Calculated properties

When a N$_{\mathrm{O}}$-H$_{\mathrm{i}}$ pair in alpha-quartz SiO$_2$ in P3$_2$21 (charge 0, C1 symmetry, local vibrational mode: the highest of 3, mainly a stretch of N-H) is calculated with r2SCAN meta-GGA, the ν$_{harm}$ is 3494 cm⁻¹, the ω$_{harm}$ (defect H → D) is 2551 cm⁻¹ and the localised-mode wavenumber in the harmonic approximation for ¹⁵N rather than ¹⁴N on the defect's N site is 3486 cm⁻¹.
We ran HSE06 at r2SCAN's lattice on a C$_{\mathrm{O}}$-H$_{\mathrm{i}}$ pair in corundum (Al$_2$O$_3$) (charge +3, C1 symmetry, local vibrational mode: the highest of 4, mainly a stretch of C-H) and found that its ν$_{harm}$ is 3345 cm⁻¹.
When a C$_{\mathrm{Si}}$-F$_{\mathrm{C}}$ pair in 4H-SiC (4H polytype, charge +3, Cs symmetry, local vibrational mode: the 2nd highest of 2) is calculated with RPBE at r2SCAN's lattice (remark: may lie within the host's longitudinal optical band), the ν$_{harm}$ is 1019 cm⁻¹.
We ran PBEsol at r2SCAN's lattice on a B$_{\mathrm{Si}}$-Se$_{\mathrm{Si}}$ pair in Si (charge +1, C3v symmetry, local vibrational mode: the only one, 2-fold degenerate) and found that its ω$_{harm}$ (64-site cell) is 643 cm⁻¹.
We ran r2SCAN meta-GGA on a Nb$_{\mathrm{Hf}}$-H$_{\mathrm{i}}$ pair in monoclinic HfO$_2$ (charge 0, C1 symmetry, local vibrational mode: the highest of 3, mainly a stretch of Nb-H) and found that its ν$_{harm}$ is 1944 cm⁻¹ and its ω$_{harm}$ (defect H → D) is 1385 cm⁻¹.
We ran PBEsol at r2SCAN's lattice on a N$_{\mathrm{Se}}$-H$_{\mathrm{i}}$ pair in ZnSe (charge 0, C3v symmetry, local vibrational mode: the 3rd highest of 4, 2-fold degenerate) and found that its harmonic wavenumber for a supercell of 64 lattice sites with single-k-point sampling is 504 cm⁻¹.
When the band of the symmetric N-H stretch of weakly hydrogen-bonded NH2 bonded to Ga (6 modes per cell) on GaN(0001), with NH2 on three in four of the top Ga atoms and NH3 on the rest (1.0 nm² cell) is calculated with rev-vdW-DF2 (remark: the slab has an unscreened polarization field), the intensity-weighted mean harmonic frequency is 3339 cm⁻¹.
When the band of the rock of CH3 bonded to Si (mixed with the antisymmetric Si-C stretch of CH3 bonded to Si; the 2nd highest in wavenumber of 3 such; 2 modes per cell) at the reacting site after the step N-H* + SiMe2(NMe2)2 → N-SiMe2(NMe2)* + HNMe2 on β-Si$_3$N$_4$(0001) with surface densities of 6.0 nm⁻² for NH$_2$ and 6.0 nm⁻² for NH (simulation cell of 1.5 nm²) is calculated with rev-vdW-DF2 (remark: such values missed their lab check in r2SCAN+rVV10; the product may have lower forms), the intensity-weighted mean harmonic frequency is 764 cm⁻¹.